Simulation summary

Formula, Case, Theory, Remark, Result
tetragonal LaOCl(001) deposited on cubic NiAl(110), -, r2SCAN+rVV10, an idealized interface; this method failed its lab check, inverse interface capacitance with frozen ions 5.0 m²/F; added equivalent oxide thickness with frozen ions 1.7 Å
film of orthorhombic Ir2Si(010) on rhombohedral LaSb5O12(10-14), -, r2SCAN+rVV10 with HSE06 band edges, this method failed a lab check: a barrier's change between two metals on one substrate, electron barrier 1.67 eV; hole barrier 3.04 eV
"In0.5Ga0.5P0.875Sb0.125–Zn0.125Cd0.875S0.25Se0.75 heterointerface, coherently strained to (110)-oriented Zn0.25Mg0.75Se", -, HSE06 with spin–orbit coupling, -, hole barrier from the first layer into the second 0.751 eV; calculated first layer's gap 1.010 eV; calculated second layer's gap 1.557 eV
"F-43m AlP(110) on I-42d ZnGeP2(110), fit 4", -, r2SCAN+rVV10, -, work of separation 1.20 J/m²; shortest distance across 2.21 Å; interface dipole -0.16 eV
TaN(10-10) (P-6m2) deposited on cubic MgO(100), -, r2SCAN+rVV10, this method failed a lab check: work of separation, work of separation 2.31 J/m²
P4/mmm FePt(001) on Fm-3m ScSb(100), -, r2SCAN+rVV10, -, work of separation 2.46 J/m²; shortest distance across 2.63 Å; contact potential 0.86 eV
R-3c Ga2O3(0001) on Cmcm Ca3VN3(010), -, r2SCAN+rVV10, -, work of separation 2.46 J/m²; shortest distance across 1.94 Å; interface dipole 1.76 eV
HfZnO3 in contact with GaN, -, DFT-r2SCAN, a learned potential made the glass, insulator density 7.639 g/cm³; insulator's optical permittivity 3.989
P_Si at the graded SiO2/Si(111) interface, at a coverage of 1.95 × 10¹⁴ atoms cm⁻², DFT-r2SCAN, a nearly equal site gives another shift; an idealized interface; this method failed its lab check, segregation energy (from the interior of Si) -0.08 eV
IrOs/ZrO2 interface, -, r2SCAN with HSE06 band edges, a learned potential made the glass; doubtful, hole barrier 3.25 eV
orthorhombic AlInN2(110) [wurtzite (10-10)] with a rhombohedral InSe(0001) overlayer, -, r2SCAN+rVV10 with HSE06 band edges, -, valence offset (film less substrate) 0.16 eV; conduction offset (film less substrate) -1.23 eV
crystalline Nb3HfN4 on amorphous Al2O3 with 4.5 O/nm² between them, -, DFT-r2SCAN, a learned potential made the glass; this method failed its lab check, effective work function 5.227 eV